Simulation summary

With r2SCAN+rVV10, we obtain for the reaction O-[C4H12NSi]* + HfCpCl3 → O-Hf(C5H5)Cl2* + [C4H12NSi]Cl (HfCpCl3 = trichloro(cyclopentadienyl)hafnium) at a full inhibitor layer of bis(dimethylamino)dimethylsilane (bound by SiMe2(NMe2)2 + H* → SiC4H12N* + C2H7N; 2.1 per nm²) on amorphous SiO₂ with 4.1 OH per 100 Å² of surface (supercell area of 1.45 nm²) (remark: one patch of a glass that a learned potential made; the slab has a lower form) a length of the reacting Si–Cl bond in the transition-state structure of 2.35 Å, a length of the reacting Hf–O bond in the transition-state structure of 2.34 Å, a length of the reacting Si–O bond in the transition-state structure of 2.09 Å and a length of the reacting Hf–Cl bond in the transition-state structure of 2.48 Å.